We ran DD-r²SCAN on substitutional Sn on the In site next to the Ga vacancy in indium gallium zinc oxide in #10 (ordered cation arrangement, most stable geometry at each charge q) (remark: the supercell may bias an open shell's anisotropy; not checked against measurements) and found that its lowest of the three principal elastic dipole components, charge -1, Fermi level pinned to the VBM (positive = lattice dilation) is 0.7 eV, its intermediate principal component of the defect elastic dipole in charge state -1, Fermi energy at the valence-band maximum, positive for a defect that expands the host is 4.2 eV and its maximum eigenvalue of the elastic dipole tensor P_ij for q = -1 and E_F = E_VBM (positive = expansive) is 6.5 eV.
We ran HSE06 ΔSCF on r²SCAN+rVV10 geometries on a surface Al atom (bonded to 3 O, and to N of the adsorbate; 0.3 Å above the adsorbate-free surface's top heavy atom; one of 3 alike) beside intact adsorbed Hf(NEtMe)4 on bare α-Al2O3(0001) (coverage 0.73 per nm²) (remark: its lab check passed, but had no case like this; its calibration, in a metal, may not carry over) and found that its Al 2p3/2 core-level binding energy (CLBE, from the surface's pre-adsorption vacuum level, aligned to one measured peak) is 77.93 eV.
We ran transition-state theory on r²SCAN+rVV10 on the etch step (*Si)2(*SiF)SiF + NH3(g) → (*Si)2(*SiF)Si(NH2) + HF(g) (NH3 replacing F) on fluorine-passivated Si(100)-2×1 surface with one fluorine atom on each dimer atom (periodic slab with a lateral area of 1.18 nm²) (remark: this method missed its lab check on barriers; the products lie above the transition state) and found that its log10 reaction rate (s⁻¹ per free site, from gas, 1 Torr, 25 °C) is -1.0, its log10 reaction rate (s⁻¹ per free site, from gas, 1 Torr, 250 °C) is 0.4, its log10 reaction rate (s⁻¹ per free site, from gas, 1 Torr, 600 °C) is 1.3, its log10(k/s⁻¹) for barrier crossing from the adsorbed state at 25 °C is -0.3, its log10(k/s⁻¹) for barrier crossing from the adsorbed state at 250 °C is 4.9 and its log10(k/s⁻¹) for barrier crossing from the adsorbed state at 600 °C is 7.6.
We ran RPBE + transition-state theory with a kT/h prefactor on regular Al–O bond near the interface between amorphous In₃GaZn₂O₈ and amorphous Al₂O₃ on top of it (2.8 Å into the amorphous Al2O3 from interface 2, total charge 0, reaction: among the atoms of Al-O + HF, a step that breaks O-Al, Al-O, Al-O and O-H and forms Al-O, Al-O and O-H) (remark: one path at one site in one model; a more direct path may be much lower; an end point may not be fully relaxed; more than one step, with one saddle converged; not checked against measurements) and found that its order of magnitude, log10(k/s⁻¹), of the forward rate with zero-point vibrational energy correction at 125 °C is 5.8, its order of magnitude, log10(k/s⁻¹), of the forward rate with zero-point vibrational energy correction at 400 °C is 8.9, its decadic logarithm of the ZPVE-corrected rate constant of the reverse reaction in s⁻¹ at 125 °C is 4.5 and its decadic logarithm of the ZPVE-corrected rate constant of the reverse reaction in s⁻¹ at 400 °C is 8.2.